{"formula": "LiBa2Sn6", "sg": "Cmmm", "xc": "r2SCAN meta-GGA", "average volume per atom [Å³/atom]": 31.9}
{"formula": "melilite-type Ba2ZnGe2O7", "xc": "HSE06 hybrid DFT", "average volume per atom [Å³/atom]": 16.3}
{"formula": "LiCdGaS3", "sg": "Cm", "xc": "HSE06 hybrid DFT", "average volume per atom [Å³/atom]": 21.7}
{"formula": "GdV6Sn6", "sg": "P6/mmm", "xc": "r2SCAN meta-GGA", "average volume per atom [Å³/atom]": 19.2}